As2Cd (I4122, no. 98), substitutional Na impurity at the Cd site, site fraction 1/8 by GGA-PBEsol => substitutional energy 0.1 eV
As2GaIn2Sb (P-3m1, no. 164), substitutional Ge impurity at the Ga site, site fraction 1/4 by MS-B86bl (remark: doubtful: it includes the strain energy of another functional's geometry) => substitutional energy 0.2 eV
Se3Y4Zn (I4/mmm, no. 139), substitutional Cl impurity at the Se site (site 1 of 2), site fraction 1/12 by HSE => substitutional energy 0.9 eV
chalcopyrite MgSiAs2 (I-42d), Sb substituting for Mg, 1 in 16 by MACE-MPA-0+D3(BJ) (machine-learned potential) => substitutional energy 1.7 eV
BaAlBO3F2 (P-62c), P substituting for O, 1 in 18 by optPBE-vdW (remark: doubtful: it includes the strain energy of another functional's geometry) => substitutional energy 7.9 eV
FeMgPtRh (F-43m, no. 216), substitutional Ni impurity at the Rh site, site fraction 1/8 by GGA-PBEsol => substitutional energy 0.5 eV
Ru2PtNiAl4 (P4mm), In substituting for Ru (14-fold site), 1 in 8 by HSE => substitutional energy 2.1 eV
AgNbO7Se2 (Cmcm, no. 63), substitutional Sb impurity at the Se site, site fraction 1/8 by optB88-vdW (remark: doubtful: it includes the strain energy of another functional's geometry) => substitutional energy -1.6 eV
B2Fe4MnP (Fmmm, no. 69), substitutional Cr impurity at the Mn site, site fraction 1/4 by r²SCAN (remark: doubtful) => substitutional energy 0.5 eV
Sn2GeSi3N8 (Cm), O substituting for N (site 1 of 6), 1 in 16 by r²SCAN => substitutional energy -1.6 eV
F8Sn2Zr (C2/m, no. 12), substitutional Bi impurity at the Sn site, site fraction 1/6 by GGA-PBEsol (remark: doubtful: it includes the strain energy of another functional's geometry) => substitutional energy 1.7 eV
ZrCo2Zn (P4/mmm), Cd substituting for Zn, 1 in 8 by PET-OMAD-S (machine-learned potential) => substitutional energy 0.7 eV